[DFT-PBE] cobalt monoaluminide (R-3m): density = 5.500 g/cm³, mean distance to the nearest neighbour = 2.471 Å, lattice constant a = 2.708 Å, lattice constant c = 24.50 Å, mean distance from the Co site to its 12 nearest neighbours = 2.590 Å [measured: CoAl (cubic, Pm-3m): density 6.04 g/cm³ (theoretical density)]
[DFT-r2SCAN] Hg2Mg2SeTe3 (Fmm2): density = 5.769 g/cm³, mean distance to the nearest neighbour = 2.698 Å, lattice constant a = 9.096 Å, lattice constant b = 9.121 Å, lattice constant c = 12.65 Å, mean distance from the Hg site to its 4 nearest neighbours = 2.810 Å
[DFT-r2SCAN] Al3As2Sb (P3m1): density = 3.903 g/cm³, mean distance to the nearest neighbour = 2.499 Å, lattice constant a = 4.132 Å, lattice constant c = 20.29 Å, mean distance from the Al site to its 4 nearest neighbours = 2.534 Å
[DFT-PBE] AuIn4Sb5 (R3m): density = 6.001 g/cm³, mean distance to the nearest neighbour = 2.819 Å, lattice constant a = 4.637 Å, lattice constant c = 56.40 Å, mean distance from the Au site to its 4 nearest neighbours = 2.738 Å